Computed values

gas-phase dissociative electron attachment e⁻ + AlMe2(CH2SiMe3) → AlMe2⁻ + CH2SiMe3; r2SCAN-D4//ωB97X-D3(BJ) (remark: not checked against measurements); minimum energy thermochemically required for the reaction at 0 K: 2.62 eV
XeF2/fluorinated α-Al2O3(0001) (15.3 bridging F nm⁻²), adsorbed as the whole molecule, 0.73 per square nanometre; HSE06-D3//r2SCAN+rVV10 (remark: not checked against measurements); adsorption energy (negative if bound): -0.30 eV
diamond cubic Si [No. 227], complex of a substitutional arsenic dopant and a substitutional carbon dopant (As_Si–C_Si), charge -1, C3v symmetry, local vibrational mode: the only one, 2-fold degenerate; PBEsol at r2SCAN's lattice; harmonic wavenumber for a supercell of 64 lattice sites with single-k-point sampling: 790 cm⁻¹
chlorine-covered silicon (001) 2×1 surface, neutral Sn atom on Si's site, 2.36 nm² supercell; r2SCAN+rVV10 (remark: this method missed its lab check); segregation energy from the ninth to the top atomic layer, negative if favourable: -0.10 eV; segregation energy to the 2nd atomic layer from the 9th (negative = energetically favored): -0.11 eV; third-layer segregation energy between the dimer rows, referenced to the ninth layer, negative if favourable: -0.22 eV; segregation energy from layer 9 to layer 3 (beneath a dimer row), negative if favorable: 0.04 eV; fourth-layer segregation energy between the dimer rows, referenced to the ninth layer, negative if favourable: -0.19 eV; fourth-layer segregation energy under a dimer row, referenced to the ninth layer, negative if favourable: 0.13 eV
gas-phase dissociative electron attachment e⁻ + InEt → In + C2H5⁻; ωB97M-V//ωB97X-D3(BJ) (remark: not checked against measurements); minimum energy thermochemically required for the reaction at 0 K: 2.17 eV
layer of adsorbed SiH3 on the Si-terminated IrSi(011) slab (axes labelled so that b < a < c), supercell area of 1.57 nm²; optB88-vdW//rev-vdW-DF2 (remark: not checked against measurements); adsorbate formation energy averaged over the layer, 2.5 nm⁻², with chemical potentials set by SiH4(g) and H2(g): -1.27 eV; adsorbate formation energy averaged over the layer, 3.8 nm⁻², with chemical potentials set by SiH4(g) and H2(g): -1.19 eV; adsorbate formation energy averaged over the layer, 5.1 nm⁻², with chemical potentials set by SiH4(g) and H2(g): -1.14 eV; adsorbate formation energy averaged over the layer, 7.6 nm⁻², with chemical potentials set by SiH4(g) and H2(g): -0.77 eV; adsorbate formation energy averaged over the layer, 8.9 nm⁻², with chemical potentials set by SiH4(g) and H2(g): -0.59 eV; adsorbate formation energy averaged over the layer, 10.2 nm⁻², with chemical potentials set by SiH4(g) and H2(g): -0.44 eV
free pair of neutral niobium and iodine atoms, most stable electronic state found, E = 0 for the dissociated atoms; scalar-relativistic ωB97M-V (remark: not checked against measurements); interatomic potential energy U(r) at r = 0.8 Å: 626.8 eV; interatomic potential energy U(r) at r = 0.9 Å: 399.5 eV; interatomic potential energy U(r) at r = 1 Å: 265.0 eV; interatomic potential energy U(r) at r = 1.1 Å: 178.8 eV; interatomic potential energy U(r) at r = 1.2 Å: 121.5 eV; interatomic potential energy U(r) at r = 1.3 Å: 83.27 eV
layer of adsorbed NH on the Si-terminated PtSi(011) slab (axes labelled so that b < a < c), supercell area of 1.58 nm²; rev-vdW-DF2 (remark: the surface itself rearranges; at best metastable in rev-vdW-DF2; lies above a mixture of thinner and denser layers in rev-vdW-DF2); Φ at 11.4 adsorbates per nm²: 4.46 eV; average net Bader charge on each adsorbate at 11.4 nm^-2: -1.21 e; Φ at 12.0 adsorbates per nm²: 4.52 eV; average net Bader charge on each adsorbate at 12.0 nm^-2: -1.19 e
vapor-phase conversion of MoF6 and AlCl3 into MoClF5 and AlCl2F by exchange of ligands; PW6B95-D3(BJ)//ωB97X-D3(BJ) (remark: not checked against measurements); enthalpy change at 298 K from the separated reactants to the singlet activated complex of step 2 of 2: -8.3 kJ mol⁻¹
gas-phase dissociation ZrCl(OMe)2 → ZrCl(OMe) + OCH3; r2SCAN-D4//ωB97X-D3(BJ) (remark: not checked against measurements; a ground state's spin is unsure); bond dissociation energy at 0 K: 5.02 eV
amorphous 2:3:1 indium-gallium-zinc oxide, Ga atom (bonded to 4 O at 1.84 to 1.85 Å), no defects, quench #2; DFT (r2SCAN) (remark: such values missed their lab check; a learned potential made the glass); NQCC C_Q for Ga-71: 11.0 MHz; EFG asymmetry parameter η: 0.14
bare MgO(100); r2SCAN+rVV10 (remark: a thin slab's edges, which may be those of its other face); E_VBM − E_vac: -5.45 eV; energy of the bottom of the conduction band, with the vacuum level as zero: -1.36 eV
5-atom silver cluster on the (111) surface of copper, prior to any reaction with the substrate; DFT (PBEsol) (remark: the same calculation in r2SCAN+rVV10 missed its lab check); energy of the heaped or upright form less the flat-lying form: 0.48 eV
α-cristobalite SiO2(101) with a single-silanol density of 4.9 nm⁻², band of the O-H stretch of hydrogen-bonded OH bonded to Si (the higher in wavenumber of 2 such; one mode per cell) at the reacting site after the step O-H* + Mo(NtBu)2(NMe2)2 → O-Mo(NtBu)2(NMe2)* + HNMe2, 1.6 nm² surface cell; DFT (PBEsol) (remark: such values missed their lab check in r2SCAN+rVV10; the product may have lower forms); vibrational frequency in the harmonic approximation: 3353 cm⁻¹
phosphorus at the coincidence-lattice interface of rhodium (111) with the aluminum-terminated (0001) face of α-phase Al2O3, solute coverage 1 atom per 0.75 nm², 3:1 coincidence cell, 30° rotation, Al2O3 strained -2.2% and -2.2%; DFT (r2SCAN) (remark: not checked against measurements; an idealized interface, with no sites tried inside the Al2O3; the cell's two interfaces act on each other across the thin layer; the host has moments that may be an artifact); minimum segregation energy over all sites, relative to a substitutional site in bulk Rh (negative if bound): -0.85 eV
gas-phase dissociative electron attachment e⁻ + EtOH → CH2OH⁻ + CH3, parent molecule: ethanol; ωB97M-V//ωB97X-D3(BJ) (remark: not checked against measurements); minimum energy thermochemically required for the reaction at 0 K: 3.90 eV